Computed values

According to transition-state theory on HSE06-D3(BJ)//r2SCAN+rVV10, the reaction [C2H3O2]* + Ru(chd)(CO)3 → [C2H3O2]Ru(chd)(CO)2* + CO (Ru(chd)(CO)3 = tricarbonyl(1,3-cyclohexadiene)ruthenium) at a full inhibitor layer of acetic acid (bound by AcOH + OH* → C2H3O2* + H2O; 3.4 per nm²) on amorphous SiO2 film surface with an areal OH density of 4.1/nm² (lateral cell area 1.45 nm², under 10 Pa of gas) (remark: not checked against measurements; from a constrained structure, not a true saddle; one patch of a glass that a learned potential made; the slab has a lower form; with estimated vibrations) has a log10 of the rate constant from the adsorbed state in s⁻¹ at 250 °C of -3.5.